DFT results

Calculations on an O atom (of a hydroxyl; neighbours Zn at 1.95 Å (which has 4 O), Ga at 2.04 Å (5 O), In at 2.62 Å (4 O); H at 0.981 Å; 0.98 Å from the defect) at interstitial H (charge -1; as a hydroxyl; nearest metals Zn at 2.4 Å, Ga at 2.6 Å, Ga at 2.7 Å, Zn at 3.0 Å and Ga at 3.0 Å) in a-InGaZnO (In:Ga:Zn = 1:1:2) with r2SCAN ΔSCF (remark: a learned potential made the glass; metals trap two of the electrons, and in HSE06 such forms are almost never as stable as charge +1; without the cell's charged background, about 0.2 eV higher per unit of positive charge) yield an O 1s XPS binding energy shift vs. the mean over O atoms in the defect-free film of 1.16 eV.